With r²SCAN, we obtain for MgHf3Fe8 in No. 160 a number of 5d electrons per hafnium atom in filled states of 3.3, a band center ε_5d − E_F of occupied Hf states of -2.26 eV, a number of 3d electrons per iron atom in filled states of 6.8 and a band center ε_3d − E_F of occupied Fe states of -2.28 eV. Calculations on C20H24F6N6O2Si in No. 2 with r2SCAN+rVV10 yield a number of 2p electrons per nitrogen atom in filled states of 3.5, an occupied N 2p band center relative to the valence band maximum of -5.47 eV, a number of 1s electrons per hydrogen atom in filled states of 0.6, an occupied H 1s band center relative to the valence band maximum of -6.38 eV, a number of 3p electrons per silicon atom in filled states of 0.6 and an occupied Si 3p band center relative to the valence band maximum of -6.04 eV.